Calculated properties

1. B_1 on Mo(100): PBEsol minimum adatom–Mo distance in the ground-state adsorption geometry 2.22 Å, elevation above the unadsorbed surface's outermost atom at the energetically lowest site 0.73 Å, Bader charge in the ground-state adsorption site -0.84 e, Hirshfeld spin moment (absolute value) of the adsorbed atom at its global-minimum adsorption site 0.00 Bohr magnetons